First-principles data

Formula	Case	Functional	Remark	Mean length of the O atom's bonds to the host (in the top atomic layer (a covered site)) [Å]
InP(001)-2×2:H	neutral O atom on P's site, dimers with one H each, 1.39 nm² simulation cell	r2SCAN+rVV10	includes a rearrangement of the surface; the dopant has lost some of that site's bonds	2.22